First-principles data

r2SCAN molecular dynamics predicts that the recoil ejection of S from the surface of S/Mo(100) at a coverage of 10.1 atoms/nm² (single trajectory, topmost S bonded to 4 Mo atoms of the slab and given 5.7 eV of kinetic energy along the outward normal, 0.79 nm² supercell, T = 0 K) has a potential energy gain after 9.22 fs of 0.99 eV, a potential energy gain after 20.33 fs of 2.72 eV, a potential energy gain after 35.26 fs of 4.22 eV, a potential energy gain after 52.57 fs of 4.78 eV, a potential energy gain after 77.73 fs of 5.08 eV and a potential energy gain after 111.7 fs of 5.17 eV.
r2SCAN molecular dynamics gives one impact of a neutral 25 eV Ar atom on α-Al2O3(0001) covered by 15.3 bridging OH groups per nm² (normally incident, aim offset 0.1 Å from the highest Al atom, line passing H (0.8 Å above the top) at 1.63 Å and H (0.8 Å above the top) at 1.67 Å, slab 0 K, depth origin at the host's highest atom, increasing downward, negative above) (remark: the total energy wasn't well conserved; one trajectory, not a mean) a potential energy gain after 67.5 fs of 17.07 eV, a potential energy gain after 88.5 fs of 10.72 eV, a potential energy gain after 103.5 fs of 8.72 eV, a potential energy gain after 117 fs of 8.01 eV, a potential energy gain after 129 fs of 7.13 eV and a potential energy gain after 141 fs of 7.93 eV.
r2SCAN molecular dynamics gives the recoil ejection of SiHCl2 from the surface of (111)-oriented Si slab with one Si-H bond per top atom, to which 5.2 HCl per nm² is then added (4.954 eV center-of-mass recoil of SiHCl2 along the outward normal, with its Si atom 2.82 Å below the highest atom and 1 Si-Si bond to the substrate, cell area 1.15 nm², T = 0 K, one trajectory) a potential energy gain after 18.39 fs of 0.63 eV, a potential energy gain after 35.99 fs of 1.21 eV, a potential energy gain after 57.99 fs of 1.91 eV, a potential energy gain after 86.59 fs of 3.13 eV, a potential energy gain after 126.19 fs of 4.07 eV and a potential energy gain after 220.79 fs of 3.21 eV.
r2SCAN molecular dynamics predicts that the recoil ejection of O from the surface of O/W(110) at a coverage of 10.6 atoms/nm² (single trajectory, topmost O bonded to 3 W atoms of the slab and given 7.486 eV of kinetic energy along the outward normal, 0.85 nm² supercell, T = 0 K) has a potential energy gain after 5.9 fs of 1.83 eV, a potential energy gain after 13.4 fs of 4.73 eV, a potential energy gain after 24.58 fs of 6.11 eV, a potential energy gain after 37.37 fs of 6.62 eV and a potential energy gain after 58.37 fs of 6.93 eV.
r2SCAN molecular dynamics predicts that one impact of a neutral 25 eV Xe atom on rearranged amorphous SiO2 with F (at normal incidence onto a 0 K slab, aimed 0.1 Å from the highest Si, flight line 0.89 Å from F (0.8 Å above the top) and 0.10 Å from Si (0.4 Å below the top), depth below the top host atom, heights above it negative) (remark: the total energy wasn't well conserved; one trajectory, not a mean; a learned potential made the glass) has a potential energy gain after 554.2 fs of 9.47 eV.
r2SCAN molecular dynamics gives the recoil ejection of H from the surface of bare m-HfO2(-111) surface with HBr added (0.8 per nm²) (1.31 nm² slab at 0 K, H launched at 5.704 eV along the outward normal from 0.39 Å below the top atom, 1 bond to substrate O, single run) a potential energy gain after 1.74 fs of 2.02 eV, a potential energy gain after 4.18 fs of 4.22 eV, a potential energy gain after 9.28 fs of 5.20 eV and a potential energy gain after 18.51 fs of 5.27 eV.
r2SCAN molecular dynamics predicts that one impact of a neutral 25 eV N atom on β-Si3N4(0001), bare and reconstructed (along the normal, targeting a point 0.1 Å from the highest Si, on a line 0.10 Å from Si 0.6 Å below the top and 1.66 Å from N at the top, slab at 0 K, depths under the host's highest atom (negative = above)) (remark: one trajectory, not a mean) has a potential energy gain after 26.6 fs of 9.32 eV, a potential energy gain after 36.4 fs of 15.52 eV, a potential energy gain after 45.6 fs of 16.50 eV, a potential energy gain after 85.8 fs of 12.51 eV and a potential energy gain after 208.7 fs of 6.08 eV.